First-principles data

[r2SCAN meta-GGA] La2Cu(SeO3)4 (P21/c): net spin moment = 0.00 μ_B/atom
[r²SCAN+U] rhombohedral TiVO₃ (R-3, no. 148): net spin moment = 0.00 μ_B/atom
[r²SCAN+U] orthorhombic Sr₄FeRuO₈ (Cmmm, no. 65): net spin moment = 0.00 μ_B/atom
[r2SCAN meta-GGA] orthorhombic AgCrZrS₄ (Imma, no. 74): net spin moment = 0.00 μ_B/atom
[r²SCAN+U] tetragonal FeMoO₄Cl (P4/nmm, no. 129): net spin moment = 0.00 μ_B/atom
[r2SCAN meta-GGA] SrMnN3 (Cmcm): net spin moment = 0.00 μ_B/atom
[r2SCAN meta-GGA] rhombohedral Ag₆ZnF₁₂ (R-3, no. 148): net spin moment = 0.21 μ_B/atom
[r²SCAN+U] orthorhombic CrMoO₄ (Cmmm, no. 65): net spin moment = 0.67 μ_B/atom
[r²SCAN+U] orthorhombic MgNiPtO₄ (Imma, no. 74): net spin moment = 0.00 μ_B/atom
[r²SCAN+rVV10] monoclinic MnPS₃ (manganese phosphorus trisulfide) (C2/m, no. 12): net spin moment = 0.00 μ_B/atom
[r²SCAN+U] trigonal Li₂BaMnV₂O₈ (P-3, no. 147): net spin moment = 0.00 μ_B/atom
[r²SCAN+U] monoclinic Co₂P₂O₇ (cobalt pyrophosphate) (P2₁/c, no. 14): net spin moment = 0.00 μ_B/atom
[r2SCAN meta-GGA] trigonal BaRu₂O₆ (P-31m, no. 162): net spin moment = 0.00 μ_B/atom
[r²SCAN+U] doubly ordered perovskite NaYNiWO₆: net spin moment = 0.00 μ_B/atom
[r2SCAN meta-GGA] BaCrS2 (P4/nmm): net spin moment = 0.00 μ_B/atom
[r2SCAN meta-GGA] tetragonal PdSb₂O₆ (P4₂/mnm, no. 136): net spin moment = 0.00 μ_B/atom
[r2SCAN meta-GGA] Sr2ScRuO6 (Fm-3m): net spin moment = 0.00 μ_B/atom
[r2SCAN meta-GGA] rhombohedral GdCuO₃ (R-3c, no. 167): net spin moment = 0.00 μ_B/atom